Simulation summary

We ran PET-MAD-S 1.6 (machine-learned potential) on Al5PSb4 (space group I-4) (remark: without LO-TO splitting) and found that its highest Γ-point phonon frequency is 381 1/cm.